DFT results

[HSE06] beta-silicon nitride, nearest-neighbor Al_Si–Mg_Si pair, in its lowest form at each charge (remark: the supercell may bias an open shell's anisotropy; not checked against measurements): algebraically smallest eigenvalue of Pij, the elastic dipole tensor, in the 0 charge state (positive if the crystal expands) = 8.9 eV, intermediate principal elastic dipole component, charge 0 (sign convention: positive = expansive) = 13.7 eV, largest principal value of the elastic dipole tensor in charge state 0 (positive for lattice expansion) = 29.5 eV
[DD-r2SCAN] alpha-alumina in R-3c, nearest-neighbor C_Al–C_O pair, in its lowest form at each charge (remark: the supercell may bias an open shell's anisotropy; not checked against measurements): algebraically smallest eigenvalue of Pij, the elastic dipole tensor, in the 0 charge state (positive if the crystal expands) = -1.9 eV, intermediate principal elastic dipole component, charge 0 (sign convention: positive = expansive) = 2.3 eV, largest principal value of the elastic dipole tensor in charge state 0 (positive for lattice expansion) = 14.4 eV
[r2SCAN] diamond-cubic germanium, nearest-neighbor C_Ge–Ga_Ge pair, in its lowest form at each charge: lowest eigenvalue of the elastic dipole tensor in charge state -1, with the Fermi level at the VBM (positive for lattice expansion) = -12.2 eV, elastic dipole P_mid (intermediate eigenvalue, positive for outward expansion of the crystal), charge -1, EF = VBM = -12.2 eV, highest principal component of the elastic dipole tensor, P_max (charge state -1, Fermi level at the valence band maximum, positive for expansion of the host) = -11.9 eV
[DD-r2SCAN] ordered Hf₀.₅Zr₀.₅O₂ in Pc, nearest-neighbor F_O–Sc_Hf pair, an ordered alloy, in its lowest form at each charge (remark: not checked against measurements): algebraically smallest eigenvalue of Pij, the elastic dipole tensor, in the 0 charge state (positive if the crystal expands) = -2.1 eV, intermediate principal elastic dipole component, charge 0 (sign convention: positive = expansive) = 1.0 eV, largest principal value of the elastic dipole tensor in charge state 0 (positive for lattice expansion) = 2.4 eV
[r2SCAN] wurtzite aluminum nitride in P6₃mc, nearest-neighbor C_N–Hf_Al pair, in its lowest form at each charge (remark: not checked against measurements): lowest eigenvalue of the elastic dipole tensor in charge state +1, with the Fermi level at the VBM (positive for lattice expansion) = 12.8 eV, elastic dipole P_mid (intermediate eigenvalue, positive for outward expansion of the crystal), charge +1, EF = VBM = 15.1 eV, highest principal component of the elastic dipole tensor, P_max (charge state +1, Fermi level at the valence band maximum, positive for expansion of the host) = 15.1 eV
[r2SCAN] MgO in Fm-3m, Ga on Mg's site next to Sc on Mg's site, in its lowest form at each charge (remark: the pair may not be bound; not checked against measurements): lowest eigenvalue of the elastic dipole tensor in charge state +2, with the Fermi level at the VBM (positive for lattice expansion) = 5.7 eV, elastic dipole P_mid (intermediate eigenvalue, positive for outward expansion of the crystal), charge +2, EF = VBM = 6.1 eV, highest principal component of the elastic dipole tensor, P_max (charge state +2, Fermi level at the valence band maximum, positive for expansion of the host) = 6.3 eV
[DD-r2SCAN] 4H-SiC in P63mc, Al on Si's site next to N on C's site, in its lowest form at each charge (remark: not checked against measurements): algebraically smallest eigenvalue of Pij, the elastic dipole tensor, in the 0 charge state (positive if the crystal expands) = -0.4 eV, intermediate principal elastic dipole component, charge 0 (sign convention: positive = expansive) = 0.8 eV, largest principal value of the elastic dipole tensor in charge state 0 (positive for lattice expansion) = 1.5 eV
[DD-r2SCAN] monoclinic hafnium oxide in P2₁/c, nearest-neighbor Nb_Hf–Sc_Hf pair, in its lowest form at each charge (remark: the supercell may bias an open shell's anisotropy; not checked against measurements): lowest eigenvalue of the elastic dipole tensor in charge state +1, with the Fermi level at the VBM (positive for lattice expansion) = -8.0 eV, elastic dipole P_mid (intermediate eigenvalue, positive for outward expansion of the crystal), charge +1, EF = VBM = -2.4 eV, highest principal component of the elastic dipole tensor, P_max (charge state +1, Fermi level at the valence band maximum, positive for expansion of the host) = -1.5 eV
[DD-r2SCAN] wurtzite gallium nitride, nearest-neighbor Be_Ga–Zn_Ga pair, in its lowest form at each charge (remark: not checked against measurements): lowest eigenvalue of the elastic dipole tensor in charge state -1, with the Fermi level at the VBM (positive for lattice expansion) = -8.1 eV, elastic dipole P_mid (intermediate eigenvalue, positive for outward expansion of the crystal), charge -1, EF = VBM = -5.2 eV, highest principal component of the elastic dipole tensor, P_max (charge state -1, Fermi level at the valence band maximum, positive for expansion of the host) = -2.3 eV
[HSE06] zinc-blende gallium arsenide, nearest-neighbor Be_Ga–Liᵢ pair, in its lowest form at each charge: algebraically smallest eigenvalue of Pij, the elastic dipole tensor, in the 0 charge state (positive if the crystal expands) = -3.5 eV, intermediate principal elastic dipole component, charge 0 (sign convention: positive = expansive) = -2.6 eV, largest principal value of the elastic dipole tensor in charge state 0 (positive for lattice expansion) = -2.6 eV
[DD-r2SCAN] α-quartz SiO2 in P3221, Al on Si's site next to interstitial Na, in its lowest form at each charge (remark: the supercell may bias an open shell's anisotropy; not checked against measurements): lowest eigenvalue of the elastic dipole tensor in charge state +1, with the Fermi level at the VBM (positive for lattice expansion) = -0.9 eV, elastic dipole P_mid (intermediate eigenvalue, positive for outward expansion of the crystal), charge +1, EF = VBM = 4.8 eV, highest principal component of the elastic dipole tensor, P_max (charge state +1, Fermi level at the valence band maximum, positive for expansion of the host) = 10.6 eV
[PBEsol] zinc-blende gallium phosphide in F-43m, Snᵢ, in the lowest form on its migration path (remark: a rival form or path lies close; not checked against measurements): lowest eigenvalue of the elastic dipole tensor in charge state +2, with the Fermi level at the VBM (positive for lattice expansion) = 16.0 eV, elastic dipole P_mid (intermediate eigenvalue, positive for outward expansion of the crystal), charge +2, EF = VBM = 16.0 eV, highest principal component of the elastic dipole tensor, P_max (charge state +2, Fermi level at the valence band maximum, positive for expansion of the host) = 16.4 eV
[r2SCAN] Si₂N₂O (disilicon dinitride oxide) in Cmc2₁, nearest-neighbor P_Si–P_Si pair, in its lowest form at each charge (remark: not checked against measurements): algebraically smallest eigenvalue of Pij, the elastic dipole tensor, in the 0 charge state (positive if the crystal expands) = -10.4 eV, intermediate principal elastic dipole component, charge 0 (sign convention: positive = expansive) = -3.1 eV, largest principal value of the elastic dipole tensor in charge state 0 (positive for lattice expansion) = 9.1 eV
[DD-r2SCAN] diamond cubic Si in Fd-3m, Se on Si's site next to interstitial O, in its lowest form at each charge: algebraically smallest eigenvalue of Pij, the elastic dipole tensor, in the 0 charge state (positive if the crystal expands) = 5.2 eV, intermediate principal elastic dipole component, charge 0 (sign convention: positive = expansive) = 6.6 eV, largest principal value of the elastic dipole tensor in charge state 0 (positive for lattice expansion) = 15.9 eV
[DD-r2SCAN] monoclinic zirconia in P2₁/c, nearest-neighbor Cl_O–Fᵢ pair, in its lowest form at each charge (remark: not checked against measurements): algebraically smallest eigenvalue of Pij, the elastic dipole tensor, in the 0 charge state (positive if the crystal expands) = 4.0 eV, intermediate principal elastic dipole component, charge 0 (sign convention: positive = expansive) = 12.8 eV, largest principal value of the elastic dipole tensor in charge state 0 (positive for lattice expansion) = 18.8 eV
[HSEsol] β-gallium oxide in C2/m, nearest-neighbor Ca_Ga–Hf_Ga pair, in its lowest form at each charge (remark: the supercell may bias an open shell's anisotropy; not checked against measurements): lowest eigenvalue of the elastic dipole tensor in charge state +1, with the Fermi level at the VBM (positive for lattice expansion) = 16.1 eV, elastic dipole P_mid (intermediate eigenvalue, positive for outward expansion of the crystal), charge +1, EF = VBM = 22.8 eV, highest principal component of the elastic dipole tensor, P_max (charge state +1, Fermi level at the valence band maximum, positive for expansion of the host) = 26.4 eV